Simulation summary

With DFT (PBE), we obtain for rhombohedral ScGaO3 (R32) (at the lattice parameters of ScInO3) a theoretical VBM–CBM gap of 2.9 eV.
When Mg2SiO4 (forsterite, Pnma) is measured, the band gap is 8.4 eV (single crystal). With HSE06@PBE, we obtain for trigonal Mg2SiO4 (P-3m1) (initial structure: C2/m) a theoretical VBM–CBM gap of 6.3 eV.